DFT (PBEsol) gives iridium on the platinum site in MoPt2-type WPt$_2$ (1 in every 18 substituted) a density of states within about 0.4 eV of the Fermi energy of 0.512 states/eV per atom.

r2SCAN meta-GGA predicts that orthorhombic Cd1 Cl3 F1 Rb2 (Immm, orthorhombic) (remark: doubtful) has a hole effective mass m$_h$* harmonically averaged over directions of 1.238 m0.

r2SCAN+rVV10 predicts that Tl substituting for In (next to 4 P) in AgIn3P2Se2 (P-4m2) (1 in 12) has an energy of substitution of 1.1 eV.

HISS predicts that the (10-10) surface of Sc6MnAs2 (P-62m) (18.7 Å film) has a density of states within about 0.2 eV of the Fermi energy of 0.469 states/eV per atom.

r2SCAN+rVV10 gives the (1 1 0) facet of cubic Al1 Cu1 Nb1 Ni1 (F-43m, cubic) (6.3 Å thick) a vacuum work function of 4.7 eV.

r2SCAN meta-GGA predicts that IrCuAl2 (Fm-3m) has a cell parameter a of 5.971 angstrom.

PET-MAD-S 1.6 (machine-learned potential) predicts that a neutral H interstitial in BaPt3Cu2 (P6/mmm) (36-atom cell, from the pure elements) has a formation energy E$_f$ of 0.1 eV.

HSE12s gives tetragonal Cu5 Pd2 Rh1 (I4/mmm, tetragonal) a density of states within about 0.4 eV of the Fermi energy of 0.378 states/eV per atom.

DFT (PBEsol) predicts that the (100) surface of BaAl2S4 (I422) (11.5 Å film) has a specific surface energy of 0.3 J/m².

DFT-LDA gives a neutral zirconium-on-yttrium antisite in hexagonal B4 Y1 Zr1 (P6/mmm, hexagonal) (24-atom supercell) a density of states within about 0.4 eV of the Fermi energy of 0.194 states/eV per atom.

DFT (PBEsol) gives rhombohedral Ge1 Mg1 O6 Y2 (R-3, rhombohedral) (remark: doubtful) a hole effective mass m$_h$* harmonically averaged over directions of 1.114 m0.

DFT (PBEsol) gives a neutral thallium monovacancy in cubic F6 Fe1 Li1 Tl2 (Fm-3m, cubic) (40-atom supercell) a largest on-site spin moment of 3.807 μ_B.